Within optB88-vdW//rev-vdW-DF2, NO/Mo(321) (1.11 nm² cell) (remark: lies above a mixture of thinner and denser layers in rev-vdW-DF2) is found to have an average binding energy per adsorbate at 6.3 per nm², with negative meaning bound of -3.51 eV and an average binding energy per adsorbate at 12.6 per nm², with negative meaning bound of -3.07 eV.
an adlayer of COD on Rh(211) (1.07 nm² cell, cod: 1,5-cyclooctadiene) was studied in rev-vdW-DF2 (remark: not checked against measurements; a forced packing, past saturation), where its average binding energy per adsorbate at 3.7 per nm², with negative meaning bound equals -0.97 eV.
AlCl/Ru(0001) (1.02 nm² cell) was studied in optB88-vdW//rev-vdW-DF2 (remark: not checked against measurements), where its average binding energy per adsorbate at 1.0 per nm², with negative meaning bound equals -3.00 eV, its average binding energy per adsorbate at 7.9 per nm², with negative meaning bound equals -3.34 eV and its average binding energy per adsorbate at 8.8 per nm², with negative meaning bound equals -3.18 eV.
an adlayer of COD on Ir(211) (1.82 nm² cell, cod: 1,5-cyclooctadiene) was studied in r2SCAN+rVV10//rev-vdW-DF2 (remark: not checked against measurements), where its average binding energy per adsorbate at 0.5 per nm², with negative meaning bound equals -3.80 eV, its average binding energy per adsorbate at 1.1 per nm², with negative meaning bound equals -3.76 eV, its average binding energy per adsorbate at 1.6 per nm², with negative meaning bound equals -3.52 eV, its average binding energy per adsorbate at 2.2 per nm², with negative meaning bound equals -3.33 eV, its average binding energy per adsorbate at 2.7 per nm², with negative meaning bound equals -2.77 eV and its average binding energy per adsorbate at 3.3 per nm², with negative meaning bound equals -2.39 eV.
Within rev-vdW-DF2, an adlayer of iPr-dad on Si-terminated CoSi2(111) (1.49 nm² cell, iPr-dad: 1,4-diisopropyl-1,4-diazabutadiene) (remark: not checked against measurements; a forced packing, past saturation) is found to have an average binding energy per adsorbate at 2.7 per nm², with negative meaning bound of -1.01 eV and an average binding energy per adsorbate at 3.4 per nm², with negative meaning bound of 1.21 eV.